Calculations on trigonal Cd₃HgSTe₃ [P3m1] ([112̄0] axis strained uniaxially by -0.5%) with r2SCAN+D4+SOC yield a volume of 32.2 A^3/atom.
Calculations on MgV2Se4 [C2/m] with HISS (remark: doubtful: a missing or small moment may come from starting with too little spin, or none) yield a theoretical direct band gap of 0.612 eV.
With rVV10, we obtain for AlSnTe3 [P-31m] a bulk modulus K of 27 GPa.
With r2SCAN+SOC, we obtain for Sr4P3N [Cm] a N(E) within ~0.4 eV of EF of 0.453 states/eV per atom.